First-principles data

According to r2SCAN, C substituting for Si (next to 3 Si and 1 Sn) in SnSi7 (space group P-43m) (1 in 28) has a calculated largest E_g near the Fermi energy of 0.337 eV and a calculated ε(lowest unoccupied) − ε(highest occupied) of 0.337 eV.